Computed values

| Compound | Space group | Case | Functional | Remark | Result |
|---|---|---|---|---|---|
| clinopyroxene ZnCaGe2O6 | C2/c, #15 | (001) slab, 10.5 Å thick film | rigid-ion Morse (force field) | - | surface energy 1.29 J/m2 |
| SnAgPd2 | P4/mmm, #123 | neutral V(Ag), calculated in a cell of 32 atoms | GGA-PBEsol | - | density of states within about 0.4 eV of the Fermi level 0.453 states/eV per atom |
| HgCd2O3 | R-3m, #166 | (10-10) slab, 5.9 Å thick film | GGA-PBEsol | - | surface energy 0.65 J/m2 |
| HgPbBaO2Br2 | Cm, #8 | neutral V(Pb), 28-atom supercell, elemental reference states | GGA-PBEsol | - | formation energy 4.59 eV |
| BaAs3 | P2_1/c, #14 | (110) slab, 9.9 Å thick film | r²SCAN | - | work function 3.45 eV |
| Sn3GaPt2Ca2 | Cm, #8 | neutral Ca(Pt) (next to 3 Ca, 2 Ga and 4 Sn), calculated in a cell of 32 atoms | r²SCAN | - | density of states within about 0.4 eV of the Fermi level 0.356 states/eV per atom |
| Ru2Ca2O7 | I4_1/amd, #141 | F(O) (next to 2 Ru), 1 of 28 replaced | HSE06 | doubtful: the cell isn't fully relaxed | density of states within about 0.4 eV of the Fermi level 0.277 states/eV per atom |
| Cu2HfS2Se | C2/m | (100) surface, 9.2 Å film | HSE06 | - | theoretical band gap 1.98 eV |
| Ga8PAs7 | Cm | Zn substituting for Ga (site 2 of 8), 1 in 16 | HSE06 | - | theoretical widest gap near the Fermi level 1.272 eV; theoretical gap between filled and empty levels 0.000 eV |
| SnPd4Sc2Mg | R-3m, #166 | (11-20) slab, 9.1 Å thick film | WC | - | work function 3.64 eV |
| AlIn2Sc3N6 | Amm2, #38 | Pb(In) (site 2 of 2), 8.33% Pb-doped | AM05 | - | theoretical widest gap near the Fermi level 0.850 eV; theoretical gap between filled and empty levels 0.000 eV |
| Pt9Sc2Y | P4/mmm, #123 | neutral V(Pt) (site 3 of 4), 24-atom supercell, elemental reference states | HSE06 | doubtful: it includes the strain energy of another functional's geometry | formation energy 2.46 eV |
| Ag3CuGe2S6 | P1, #1 | - | PBEsol+D3(BJ) | doubtful: it includes the strain energy of another functional's geometry | formation energy -0.28 eV/atom |
| Co2IrTi3 | P4/mmm, #123 | neutral V(Ti) (8-fold site), 24-atom supercell, elemental reference states | PET-OMat-S (machine-learned potential) | doubtful: a label or description may not fit the structure that was computed | formation energy 2.47 eV |
| CuAg5Au6 | Immm, #71 | (001) slab, 18.2 Å thick film | GGA-PBEsol | - | work function 4.83 eV |
| AlZn4Ti5 | P4/mmm, #123 | - | GGA-PBEsol | - | elastic constant C13 107.5 GPa; elastic constant C33 155.8 GPa; elastic constant C44 110.8 GPa; Poisson's ratio (Hill average) 0.321 |
| Mo5VTa6C2N6 | P4mm, #99 | middle dopant–dopant configuration | rMS-RPBEl | doubtful: it includes the strain energy of another functional's geometry | interaction energy of the pair (negative for attraction) -0.103 eV |
| TlMnVCl6 | P312 | (11-20) surface, 12.6 Å film | GGA-PBEsol | - | density of states within about 0.2 eV of the Fermi level 0.556 states/eV per atom; spin polarisation near the Fermi level 100 %; largest spin moment on one atom 4.361 μB |
| Al2Rh2FeMnTi2 | P-4m2, #115 | neutral V(Al), calculated in a cell of 32 atoms | HSE06 | - | density of states within about 0.4 eV of the Fermi level 0.288 states/eV per atom; spin polarisation near the Fermi level -19.14 %; net spin moment of the cell 6.206 μB; largest spin moment on one atom 3.957 μB |
| Nb5Te | Cmmm | - | r²SCAN | - | formation energy -0.10 eV/atom |
| alpha-zinc orthovanadate | - | As(O) (4-fold site), 1 of 16 replaced | HSE06 | doubtful: it includes the strain energy of another functional's geometry | substitution energy 6.05 eV |
| In2ZnPdPt2Hf3 | Amm2, #38 | (010) slab, 6.4 Å thick film | r2SCAN+SOC | doubtful: it includes the strain energy of another functional's geometry | surface energy 1.78 J/m2 |
| ZrSn2S4Se2 | C2/m | - | PET-MAD-S 1.6+D3(BJ) (machine-learned potential) | - | lowest optical phonon at the zone centre (negative if imaginary) 50.98 cm⁻¹ |
| SnCuBaSb | Cmcm, #63 | (100) slab, 11.8 Å thick film | HISS | doubtful: it includes the strain energy of another functional's geometry | surface energy 0.73 J/m2 |